Computed values

## BiTlTeSe (#160), temperature: 300, bands: hse06, carriers: holes, doping: 19
AMSET without the carriers' screening of phonons (r²SCAN's bands fitted to HSE06's, with spin-orbit coupling) results
share of polar phonons in the pure crystal's scattering of holes at 300 K: 93 %
rate at which polar phonons scatter holes in the pure crystal at 300 K: 41.6 per ps
conductivity with 10¹⁹ holes per cm³ at 300 K by AMSET: 317 S/cm
Seebeck coefficient with 10¹⁹ holes per cm³ at 300 K by AMSET: 214 μV/K

## rhombohedral Bi₂Te₃, temperature: 300, bands: hse06, carriers: holes, doping: 19
AMSET without the carriers' screening of phonons (r²SCAN's bands fitted to HSE06's, with spin-orbit coupling) results
share of polar phonons in the pure crystal's scattering of holes at 300 K: 87 %
rate at which polar phonons scatter holes in the pure crystal at 300 K: 42.3 per ps
conductivity with 10¹⁹ holes per cm³ at 300 K by AMSET: 286 S/cm
Seebeck coefficient with 10¹⁹ holes per cm³ at 300 K by AMSET: 216 μV/K

## Pb₃Ge₁₀Te₁₀S₃ (#146), temperature: 300, bands: hse06, carriers: holes, doping: 19
AMSET without the carriers' screening of phonons (r²SCAN's bands fitted to HSE06's, with spin-orbit coupling) results
share of polar phonons in the pure crystal's scattering of holes at 300 K: 67 %
rate at which polar phonons scatter holes in the pure crystal at 300 K: 39.4 per ps
Seebeck coefficient with 10¹⁹ holes per cm³ at 300 K by AMSET: 343 μV/K

## 2H-SiC (P63mc), temperature: 300, bands: hse06, carriers: holes, doping: 19
AMSET (r²SCAN's bands fitted to HSE06's, with spin-orbit coupling) results
share of polar phonons in the pure crystal's scattering of holes at 300 K: 48 %
rate at which polar phonons scatter holes in the pure crystal at 300 K: 1.8 per ps
Seebeck coefficient with 10¹⁹ holes per cm³ at 300 K by AMSET: 383 μV/K

## ordered Ga₀.₂₅Al₀.₇₅Sb (#215)
AMSET without the carriers' screening of phonons (r²SCAN's bands fitted to HSE06's, with spin-orbit coupling) results
share of polar phonons in the pure crystal's scattering of holes at 300 K: 77 %
ratio of the best axis's peak power factor with holes at 300 K by AMSET to the worst axis's at that doping: 1.0
peak power factor with holes at 300 K by AMSET along the best axis: 17.2 μW/(cm K²)
conductivity with 10¹⁹ holes per cm³ at 300 K by AMSET: 282 S/cm
mobility with 10¹⁹ holes per cm³ at 300 K by AMSET: 176 cm²/(V s)

## As₂Se₃ (#12)
AMSET without the carriers' screening of phonons (r²SCAN's bands fitted to HSE06's, with spin-orbit coupling) results
share of polar phonons in the pure crystal's scattering of holes at 300 K: 88 %
ratio of the best axis's peak power factor with holes at 300 K by AMSET to the worst axis's at that doping: 4.2
peak power factor with holes at 300 K by AMSET along the best axis: 29.1 μW/(cm K²)
conductivity with 10¹⁹ holes per cm³ at 300 K by AMSET: 42 S/cm
mobility with 10¹⁹ holes per cm³ at 300 K by AMSET: 26 cm²/(V s)

## ZnHgSeS (#160)
AMSET without the carriers' screening of phonons (r²SCAN's bands fitted to HSE06's, with spin-orbit coupling) results
share of polar phonons in the pure crystal's scattering of holes at 300 K: 93 %
ratio of the best axis's peak power factor with holes at 300 K by AMSET to the worst axis's at that doping: 1.5
peak power factor with holes at 300 K by AMSET along the best axis: 7.3 μW/(cm K²)
conductivity with 10¹⁹ holes per cm³ at 300 K by AMSET: 33 S/cm
mobility with 10¹⁹ holes per cm³ at 300 K by AMSET: 20 cm²/(V s)

## 1T-SnSe₂, temperature: 300, carriers: holes, doping: 20
r2SCAN meta-GGA results
share of polar phonons in the pure crystal's scattering of holes at 300 K: 83 %
rate at which polar phonons scatter holes in the pure crystal at 300 K: 72.0 per ps
holes' deformation potential: 2.5 eV
electronic permittivity, as AMSET was given it: 9.2

## ordered Sn₀.₅Ge₀.₅Te (#160), temperature: 300, bands: hse06, carriers: holes, doping: 19
AMSET without the carriers' screening of phonons (r²SCAN's bands fitted to HSE06's, with spin-orbit coupling) results
share of polar phonons in the pure crystal's scattering of holes at 300 K: 79 %
rate at which polar phonons scatter holes in the pure crystal at 300 K: 16.9 per ps
conductivity with 10¹⁹ holes per cm³ at 300 K by AMSET: 676 S/cm
Seebeck coefficient with 10¹⁹ holes per cm³ at 300 K by AMSET: 161 μV/K

## AgBiTeSe (R3m), temperature: 300, bands: hse06, carriers: holes, doping: 19
AMSET without the carriers' screening of phonons (r²SCAN's bands fitted to HSE06's, with spin-orbit coupling) results
share of polar phonons in the pure crystal's scattering of holes at 300 K: 84 %
rate at which polar phonons scatter holes in the pure crystal at 300 K: 36.3 per ps
conductivity with 10¹⁹ holes per cm³ at 300 K by AMSET: 282 S/cm
Seebeck coefficient with 10¹⁹ holes per cm³ at 300 K by AMSET: 309 μV/K